DFT results

The (110) facet of W-Ni compound WNi in P4/mmm, #123 (7.5 Å film) was studied in AM05 (remark: doubtful: it includes the strain energy of another functional's geometry), where its surface energy equals 3.24 J/m².

A neutral Hf-on-Ti antisite in a sheet of Hf2TiS6 (36-atom cell) was studied in HSE, where its calculated widest gap near the Fermi level equals 1.499 eV and its calculated gap between filled and empty levels equals 1.499 eV.

CGeSiSn in Cm, #8 was studied in MS2, where its density of states within about 0.4 eV of the Fermi level equals 0.109 states/eV per atom.

Within GGA-PBEsol, the (110) facet of Ru-Fe compound RuFe in Pm3̄m, #221 (10.5 Å film) (remark: doubtful: it includes the strain energy of another functional's geometry) is found to have a surface energy of 2.73 J/m².

Within HSE06@PBE, the (001) surface of ZnSeO4 in P2/c (9.6 Å film) (remark: doubtful: the cells may differ in a second way, such as a distortion that only some of them made, so their differences needn't come from the stated change) is found to have an ionization potential of 9.64 eV.

The (001) facet of zirconium silicide (ZrSi₂) in Fddd, #70 (6.7 Å film) was studied in GGA-PBE (remark: doubtful: it includes the strain energy of another functional's geometry), where its surface energy equals 1.70 J/m².

Within PET-OMAD-S (machine-learned potential), a neutral Si-on-Sn antisite in ordered Ge₀.₅SiSn₀.₅C in P3m1, #156 (24-atom cell, from the pure elements) is found to have a defect formation energy of -1.09 eV.

molybdenum tungsten oxide (Mo₂WO₉) in Cmmm, #65 was studied in r²SCAN, where its energy of formation equals -2.06 eV per atom.

Cr₂NP₃W₂ in P3m1, #156 was studied in GGA-PBE, where its density equals 9.485 g/cm³, its mean distance to the nearest neighbour equals 2.306 Å, its lattice constant a equals 3.085 Å, its lattice constant c equals 12.29 Å, its mean distance from N to its 6 nearest neighbours equals 2.147 Å and its mean distance from P to its 6 nearest neighbours equals 2.429 Å.

A sheet of Mo2S3Se was studied in HSE, where its calculated widest gap near the Fermi level equals 2.046 eV and its calculated gap between filled and empty levels equals 2.046 eV.

A neutral Sb vacancy (site 3 of 4) in ordered Sb₂Te₂.₅Se₀.₅ in P1, #1 (30-atom cell, from the pure elements) was studied in MACE-MPA-0+D3(BJ) (machine-learned potential), where its defect formation energy equals 0.99 eV.

A neutral Te interstitial in As2Te3 in C2/m (30-atom cell) was studied in PBE+D3(BJ), where its largest shift of a host atom equals 1.001 Å.